DFT results

Y2TeH4 (space group R-3m), lattice fixed to that of La2TeH4
functional: mBEEF
calculated bandgap energy: 1.8 eV

AgSn2 (space group Fm-3m), +1.6% biaxial strain in the (111) plane
functional: MS-B86bl
density of states N(E) averaged over approximately EF ± 0.2 eV: 0.480 states/eV per atom
Fermi-surface average of vF: 10.30 10⁵ m/s
mean in-plane stress σ∥ (positive = tensile): 0.000 GPa

V3C2Si (space group P63/mmc)
functional: PET-MAD-S 1.6 (machine-learned potential)
V/N: 10 A^3/atom

CdSnO3 (cadmium tin oxide) (space group Cmcm)
functional: AM05
mh* (harmonic average over directions): 2.670 mₑ